Simulation summary

| Formula | Symmetry | System | Functional | Remark | Result |
|---|---|---|---|---|---|
| alpha-aluminum oxide | - | Ga-vacancy pair (Ga(Al)–V(O)), net magnetization 1 μB (q = -1), 0 μB (q = -2) | HISS | such barriers missed their lab check, and real ones can be far lower | classical e⁻ capture barrier (CCD curve crossing, q_initial = -1) 0.00 eV; non-radiative electron-capture barrier by Marcus theory, starting from charge state -1 0.00 eV |
| Al3Ni2 | P-3m1 | Mo diffusing by the vacancy mechanism, on the Ni sublattice, in a pair with one Ni vacancy | PBEsol on r2SCAN geometries | not checked against measurements | impurity–vacancy binding energy (positive if attractive) 0.91 eV |
| reconstructed clean C54-TiSi2(001) after adsorption of 7.7 I per nm² | - | reaction HI(g) → I(surface) + 1/2 H2(g), 1.57 nm^2 surface supercell | rev-vdW-DF2//r2SCAN+rVV10 | not checked against measurements; a rebuilt layer, which a real surface needn't reach | integral reaction energy at this coverage, averaged from zero coverage -1.54 eV |
| amorphous Ga-Zn-O with Ga:Zn = 2:1 | - | nearest metal to an H on metal at an O vacancy holding one H (charge -1; with two electrons trapped on metals) | LAK on r2SCAN geometries | such values missed their lab check; a learned potential made the glass; some sites may ionize in a larger cell; some sites include a lasting rearrangement of the glass | average magnitude of C_Q(⁷¹Ga) over 20 such Ga sites 20.4 MHz; minimum absolute ⁷¹Ga quadrupolar coupling constant C_Q among 20 sites where that atom is Ga 7.8 MHz; upper end of the range of unsigned ⁷¹Ga quadrupole couplings C_Q at 20 such gallium sites 39.9 MHz; 1σ width of the distribution of ⁷¹Ga quadrupolar coupling magnitudes C_Q over 20 sites where that atom is gallium 8.3 MHz; mean magnitude of the ⁷¹Ga quadrupole coupling constant C_Q over the 11 sites bonded to 3 O and 1 H 21.1 MHz; mean magnitude of the ⁷¹Ga quadrupole coupling constant C_Q over the 9 sites bonded to 4 O and 1 H 19.6 MHz |
| reaction Ti(CH3NCH2)(N(CH3)2)2(Cp)* → Ti(N(CH3)2)2(Cp)* + CH3NCH2* on Si-terminated TiSi(210) (axes b < c < a) | - | - | r2SCAN+rVV10//rev-vdW-DF2 | the same calculation in rev-vdW-DF2 missed its lab check; the barrier may be too low, as DFT didn't follow the whole path | barrier height from the adsorbed reactant to the transition state 0.18 eV |
| the reaction Pt(CH2CHCH2)2* → Pt(CH2CHCH2)(CH2CHCH)* + H* on Pt(111) | - | - | r2SCAN+rVV10//rev-vdW-DF2 | this method puts whole depositions too far uphill | energy change of the surface reaction, each species adsorbed on its own -0.17 eV |
| β-ZrF4(-111) | - | ligand transfer F* + In(CH3)3 → CH3* + InF(CH3)2, which hands CH3 to a top Zr atom (originally bonded to 6 F), 1.80 nm² cell | RPBE//r2SCAN+rVV10 | r2SCAN+rVV10 missed its lab check on barriers; a higher saddle may lie on the way; a lower path may exist; the barrier may be largely the molecule's release from another site; the saddle may be that of another motion | transition state energy with respect to the separated reactants 0.71 eV; reverse reaction barrier with the products still adsorbed 0.31 eV; overall barrier including desorption (largest rise from any state to a later one) 1.19 eV |
| bare Al(111) | - | Cl atom (bonded to Al of the surface) of reacted Si2Cl6 (split into Cl5Si2 (on Al) and Cl (on Al)), coverage 0.91 per nm² | RPBE ΔSCF on r2SCAN+rVV10 geometries | its lab check passed, but had no case like this; other products may be lower | Cl 2p3/2 binding energy (referenced to the Fermi level, calibrated to one measured line) 198.18 eV |
| Sb at the Σ7 (321)[-111] symmetric tilt grain boundary in bcc Mo | - | solute swapped for a Mo atom 0.8 Å from the plane of the boundary, one per 0.93 nm² of boundary area | DFT (r2SCAN) | this method missed its lab check | ΔE_seg (bulk Mo substitutional reference, negative = exothermic segregation) -0.78 eV |
| bare GaN(10-10) | - | O atom (bonded to H and C, and to Ga of the surface) of intact adsorbed MeOH, coverage 1.01 per nm² | HSE06 ΔSCF on r2SCAN+rVV10 geometries | not checked against measurements; at best metastable, as a reacted form is lower | O 1s BE shift from O bonded to H and C in methanol vapor 0.38 eV |
| bilayer of GaSe-type Ga2SSe (S-Ga-Ga-Se from the bottom) sliding from AbbA BaaB to AbbA CbbC stacking | - | site order: bottom to top, uppercase = anion | optB86b-vdW | not checked against measurements | lattice constant set equal to that of the freestanding monolayer 3.684 Å; change in the electrostatic potential step (top vacuum minus bottom vacuum) 0.6 mV; switchable 2D sheet polarization (half the size of the change in dipole per area normal to the plane) 0.003 pC/m |
| N_O near the a-Al2O3/a-InGaZn4O7 interface | - | layer: amorphous Al2O3, distance from interface 1: 0.0 Å, bonded atoms: 2 Al + 2 Zn | TASK | one site in one model; not converged with the cell's size; the same calculation in HSE06 missed its lab check | U_eff (q = 0) -0.36 eV |
| dimerized Si0.5Ge0.5(100) with OH at the Si end and H at the Ge end of each dimer, on alternating sides of the row | - | etch step (*Ge)2(*GeH)Si(OH) + HF(g) + HF(g) → (*Ge)2(*GeH)SiF + HF(g) + H2O(g) (HF replacing OH, with a second HF as the proton's relay), Si center, neighbors before reaction O (1.66 Å), Ge (2.39 Å), Ge (2.39 Å) and Ge (2.46 Å), scission of the 1.66 Å bond, 1.22 nm² cell | HSE06-D3(BJ)//r2SCAN+rVV10 with a ωB97M-V cluster correction | r2SCAN+rVV10 missed its lab check on barriers; one random arrangement of the alloy | activation energy from the adsorbed state 1.09 eV; overall energy barrier (largest increase from any state to a subsequent one, including desorption) 1.09 eV |
| In-Ga-Zn oxide (amorphous, 5:1:3 metal atomic ratio) | - | In atom (bonded to 5 O; 2.79 Å from the defect) at interstitial H (charge +1; as a hydroxyl; nearest metals Zn at 2.6 Å, In at 2.6 Å, In at 2.7 Å, In at 2.7 Å and In at 2.8 Å) | LAK on r2SCAN geometries | such values missed their lab check, which had only other elements; a learned potential made the glass | ¹¹⁵In quadrupole coupling C_Q (eQV_zz/h) -177 MHz |
| SiH3N(CH3)2* → SiH2N(CH3)2* + H* elementary reaction on Si-terminated MnP-type RhSi ((011) facet, axes b < a < c) with an F precoverage of 10.1 per nm² | - | cell cross-section 1.58 nm^2 | harmonic transition-state theory on r2SCAN+rVV10//rev-vdW-DF2 | the same calculation in rev-vdW-DF2 missed its lab check on clean surfaces' barriers; the surface itself rearranges; the layer rearranges into a lower form than its reference; it may split as it lands; the layer has a lower arrangement that the search missed; counts from the reactant's rearranged layer; may include a further rebuilding of the surface; may be too fast, as any rise to the separated fragments isn't counted | log₁₀ of the forward rate constant kf (s⁻¹) at 200 °C 10.8; log₁₀ of the forward rate constant kf (s⁻¹) at 300 °C 11.1; log₁₀ of the forward rate constant kf (s⁻¹) at 400 °C 11.3 |
| TaN (tantalum mononitride) | P-6m2 | free-standing (0001) nanofilm (thickness 1.3 nm), 9 atomic layers, Ta-terminated on both sides, ordered H adlayer of 6.7 atoms/nm² on the top surface, T = 300 K, transport along [11-20] | DFT (r2SCAN) | not checked against measurements; a slightly lower magnetic state may exist; for the clean film: magnetic here, unlike the bulk, perhaps spuriously; for the clean film: functionals differ widely on its moments; for the clean film: not relaxed again in its lowest spin state; for the clean film: another spin state competes | ballistic conductance normalized to the clean-film value in the same crystallographic direction 0.749 |